First-principles data

| compound | case | method | remark | band position (harmonic approximation) [1/cm] | ω_harm (D in place of H) [1/cm] |
|---|---|---|---|---|---|
| hydroxylated (101) face of α-cristobalite SiO2 with 4.9 OH nm⁻² present as single silanols | band of the O-H stretch of hydrogen-bonded OH2 bonded to La (one mode per cell) at the reacting site after the step La-O-H* + Hf(NMe2)4 → La-O-Hf(NMe2)3* + HNMe2 (earlier: LaCp3 binds at O-H and loses Cp as CpH, then H2O replaces the grafted group's Cp with OH, releasing CpH (twice)), 1.6 nm² cell | r²SCAN+rVV10 | such values missed their lab check in r2SCAN+rVV10; other bonds also changed, which the equation doesn't show; the product may have lower forms | 3189 | 2320 |